crystal & space group & case & theory & result \\
\hline
ordered Ga0.6Al0.4P & No. 119 & - & DSH & calculated E_g (direct) 2.517 eV \\
ZrSiO4 & No. 141 & +2% biaxial strain in the (110) plane & vdW-DF2 & calculated E_g (direct) 4.689 eV \\
Be5Se2Te3 & I-4m2 & at 3 GPa & sX-LDA & calculated E_g (direct) 2.167 eV \\
Cd6MgSeTe6 & No. 160 & - & HSE06 & calculated E_g (direct) 1.569 eV; hole eff. mass (directional harmonic avg.) 0.286 m₀ \\
ordered Mg0.5Cd0.5PbAs2 & No. 82 & on the lattice of MgCdPb2P4 & HSE06 & calculated E_g (direct) 0.365 eV \\
SbNS & No. 14 & - & HLE17 & calculated E_g (direct) 1.599 eV \\
RbZnP & P-6m2 & on the lattice of KZnP & DSH & calculated E_g (direct) 2.030 eV \\
InTlSeCl6 & No. 82 & - & N12-SX & calculated E_g (direct) 3.216 eV \\
LiHSe & No. 40 & - & HSE06 & calculated E_g (direct) 3.773 eV \\
SnZrO4 & No. 65 & - & GW (G0W0@PBE) & calculated E_g (direct) 3.813 eV \\
Hg4BeSe5 & No. 82 & - & HSE06 & calculated E_g (direct) 0.583 eV \\
ordered CaSn0.5Ge0.5Se2 & No. 10 & -2.25% biaxial strain in the (001) plane & DD-PBE0 & calculated E_g (direct) 1.540 eV \\